Calculated properties

1. one Cu atom on suspended single-layer 1H-TaS2 with two vertically aligned S vacancies, one per face, landing site, 46 atoms in the sheet supercell: rev-vdW-DF2 work function Φ from the vacuum level on the atom's side 5.82 eV
2. reaction TaCp(CO)4(g) + 5/3 [AlH(CH3)2]3(g) → Al3Ta(s) + 2 Al(CH3)3(g) + CpH(g) + 4 CO(g) + 4 CH4(g): rev-vdW-DF2 (remark: this method missed its lab check, putting depositions too far uphill) ΔE_elec of reaction 2.17 eV, thermodynamic driving force as ΔG of reaction at 200 °C, each gas at 1 bar -3.07 eV, thermodynamic driving force as ΔG of reaction at 300 °C, each gas at 1 bar -4.14 eV, thermodynamic driving force as ΔG of reaction at 400 °C, each gas at 1 bar -5.18 eV
3. the reaction CO* → C* + O* on Co/Si-terminated CoSi(100): harmonic transition-state theory on optB88-vdW//rev-vdW-DF2 (remark: the same calculation in rev-vdW-DF2 missed its lab check on barriers) base-10 logarithm of the forward reaction rate constant in s⁻¹ at 200 °C -17.1, base-10 logarithm of the forward reaction rate constant in s⁻¹ at 300 °C -12.0, base-10 logarithm of the forward reaction rate constant in s⁻¹ at 400 °C -8.5, log10 γ at 300 °C, γ = reaction probability per gas-surface collision -10.4
4. gaseous Ti2(C6H15NSi)2(NMe2)4 in the saturated vapor over solid Ti2(C6H15NSi)2(NMe2)4 (C6H15NSi has SMILES CC[Si]([N-2])(CC)CC), molecular crystal, SG P21/c, 2 f.u./primitive cell: r2SCAN+rVV10//rev-vdW-DF2 (remark: the same calculation in rev-vdW-DF2 missed its lab check on differences between like compounds; melting and decomposition are ignored) vapour-phase mole fraction at the temperature where the vapour pressure reaches 1 Torr 1
5. hydroxylated HfO2 (monoclinic) (-111), 2.3 terminal + 2.3 bridging OH/nm^2, reaction O-Hf(C5H5)(NMe2)2* + O → O-Hf(C5H5)(NMe2)(NMeCH2)* + OH (hydrogen abstraction by a radical; following O-H* + HfCp(NMe2)3 → O-Hf(C5H5)(NMe2)2* + HNMe2; the grafted Hf is bonded to two O of the surface), surface cell area 1.31 nm²: ωB97M-V//r2SCAN+rVV10 (remark: not checked against measurements) E_rxn (separated products vs. separated reactants) -0.73 eV
6. bare Mo(110) versus amorphous SiO2 with 4.1 OH per nm², initial uptake of MoCl5 after the inhibitor 1-octanethiol (100 Pa; a layer with a one-molecule gap in each cell wherever it stays), precursor at 10 Pa: transition-state theory on optB88-vdW//r2SCAN+rVV10 (no better than guessing on published processes) (remark: r2SCAN+rVV10 missed its lab check on sticking probabilities; first steps on ideal surfaces, not a film's selectivity; one patch of a glass that a learned potential made; the slab has a lower form; this approach missed its lab check on selectivity; uptake on Mo(110) is rough; uptake on SiO2 may be too low) log10 of the uptake rate ratio of Mo(110) to SiO2 at 250 °C -2.4, log10 of the uptake rate ratio of Mo(110) to SiO2 at 400 °C -2.6, log10 of the uptake rate ratio of Mo(110) to SiO2 at 550 °C -2.3
7. gaseous aluminium triiodide (AlI3), I atom (bonded to Al; one of 3 alike), free gas-phase molecule: r2SCAN on r2SCAN+rVV10 geometries I Bader charge (ground state) -0.69 e, final-state partial charge on I from Bader analysis, including the charge of the core hole 0.07 e
8. SiCl2CH3(a) → SiClCH3(a) + Cl(a) on the Ni(111) facet: r2SCAN+rVV10//rev-vdW-DF2 (remark: the same calculation in rev-vdW-DF2 missed its lab check) reaction barrier measured from the adsorbed reactant 0.12 eV
9. hcp ruthenium metal, Rh_Ru center: PBEsol (remark: this method missed its lab check) lowest principal value of the force dipole tensor (positive when it dilates the crystal) 0.2 eV, intermediate principal elastic dipole component (sign convention: positive = expansive) 0.2 eV, highest principal component of the elastic dipole tensor, P_max (positive for expansion of the host) 0.5 eV
10. clean (111) surface of copper, one impact of a neutral 25 eV O atom, at normal incidence, aiming point 0.1 Å from the highest Cu atom, line of incidence 0.10 Å from surface Cu and 1.36 Å from Cu at a depth of 2.1 Å, substrate at 0 K, depths relative to the highest substrate atom, positive into the substrate: r2SCAN molecular dynamics (remark: one trajectory, not a mean) PE gain (t = 0.5 fs) 0.35 eV, PE gain (t = 4.1 fs) -1.33 eV, PE gain (t = 7.6 fs) -2.82 eV, PE gain (t = 12.2 fs) 19.91 eV, PE gain (t = 13.5 fs) 10.69 eV, PE gain (t = 19.1 fs) -1.57 eV
11. silicon [Fd-3m], Si-site Sb at the (111) ESF, q = 0, incl. its charge carrier as under heavy doping, this site minus the bulk site: PBEsol on rescaled r2SCAN geometries (VASP) (remark: not checked against measurements) E_site at d = 1.2 Å from the fault center (cubic layer) 0.003 eV, site energy ΔE in a hexagonal (ABA) stacking environment, 2.0 Å from the central plane of the planar defect -0.031 eV, site energy ΔE in a hexagonal (ABA) stacking environment, 4.3 Å from the central plane of the planar defect -0.035 eV
12. gold [Fm-3m]: RPBE on rescaled r2SCAN geometries (remark: not checked against measurements) area-normalized bulk ballistic conductance G_bal/A along [111] at room temperature 0.818 ×10¹⁵ S/m²
13. intermediate in the aqueous cleavage of the Si-H bond of Si(OSiH3)3-H (a cluster model of silicon's native oxide) by acid hydrolysis with H3O⁺, 3 further explicit waters, etchant at 1 mol/L, associative path; at this point: adduct: B3LYP-D4/C-PCM length of the Si–H bond to the leaving group 1.471 Å
14. aqueous half-reaction [VO(OH)(H2O)4]⁺ + e⁻ ⇌ [V(OH)3(H2O)3]: PBE0-D3(BJ)/SMD//B3LYP-D4 with no outer waters and a literature proton hydration energy (remark: the same calculation in ωB97M-V/SMD missed its lab check; the method's mean absolute error on like measurements is 0.38 V) standard reduction potential E° versus the standard hydrogen electrode -0.04 V
15. gas-phase dissociative ionization e⁻ + GaCl2(NEt2) → GaCl2⁺ + NEt2 + 2 e⁻: PBE0-D3(BJ)//ωB97X-D3(BJ) (remark: not checked against measurements) thermodynamic threshold (T = 0 K) 11.16 eV
16. Si-O bond cleavage in SiH3-OH by HF2⁻ in aqueous solution, with 3 extra explicit water molecules and 1 M etchant, via an associative route: B3LYP-D4/C-PCM (remark: this method missed its lab check) ΔG at 25 °C from the lower to the upper of the two points defining the ωB97M-V barrier 60.5 kJ/mol